crystal  symmetry  case  method  remark  result
AuCuSn  I4/mmm, No. 139  -  DFT (PBEsol)  -  volume 17.7 Å³ per atom
ScGaO3  P6_3/mmc, No. 194  -  DFT (PBE)  -  volume 11.4 Å³ per atom
Mo4S4Se3Te  Pm, No. 6  -  rSCAN  doubtful: it includes the strain energy of another functional's geometry  energy of formation -0.80 eV per atom
Zr2CN  P-6m2, No. 187  -  DFT (PBEsol)  -  volume 12.3 Å³ per atom
RhNiCu  Imm2, No. 44  -  PET-OMat-S (machine-learned potential)  -  elastic Debye temperature 378.7 K
TaS2  -  sheet  r2SCAN+D3(BJ)  -  density of states within about 0.2 eV of the Fermi level 0.509 states/eV per atom
KAgTa2O6  P4/mmm, No. 123  superlattice with a 1 + 1 repeat  DFT (PBE)  -  mean electron mass 0.42 electron masses
VCrMo2N4  P-3m1, No. 164  superlattice with a 1 + 1 repeat  MACE-MPA-0 (machine-learned potential)  -  energy of formation -0.57 eV per atom